DFT results

Calculations on orthorhombic Co$_{9}$Cu$_{2}$Pd in Immm with MACE-MPA-0 (machine-learned potential) yield a formation enthalpy of 0.11 eV per atom.
With r2SCAN+SOC, we obtain for orthorhombic HfTa$_{2}$CN$_{2}$ in Immm a formation enthalpy of -1.19 eV per atom.
With OFR2, we obtain for cubic La$_{6}$AlInC$_{2}$ in Fm$\bar{3}$m a formation enthalpy of -0.39 eV per atom.
Calculations on SrSnBr6 in Fm-3m with DFT-LDA yield a formation enthalpy of -1.31 eV per atom.
With GGA-PBEsol, we obtain for orthorhombic In$_{3}$NP$_{2}$ in Imm2 a formation enthalpy of -0.07 eV per atom.
Calculations on orthorhombic Cu$_{2}$PbTe$_{3}$ in Imm2 with DFT-LDA (remark: doubtful: it includes the strain energy of another functional's geometry) yield a formation enthalpy of -0.03 eV per atom.
With DFT-LDA, we obtain for monoclinic Cd$_{3}$Zn$_{3}$S$_{2}$Te$_{4}$ in Cm (remark: doubtful: it includes the strain energy of another functional's geometry) a formation enthalpy of -0.36 eV per atom.
With WC, we obtain for RhNiCu2 in Fm-3m a formation enthalpy of 0.15 eV per atom.
With PET-OMat-S (machine-learned potential), we obtain for tetragonal SrLa$_{2}$Cu in P4mm a formation enthalpy of -0.01 eV per atom.
With HSE06 hybrid DFT, we obtain for cubic IrPdCuAl in F$\bar{4}$3m (remark: doubtful: it includes the strain energy of another functional's geometry) a formation enthalpy of -0.62 eV per atom.
Calculations on orthorhombic CaCrOS in Cmc2$_{1}$ with GGA-PBEsol yield a formation enthalpy of -1.69 eV per atom.
With optB88-vdW, we obtain for tetragonal VRuSi in I4mm a formation enthalpy of -0.39 eV per atom.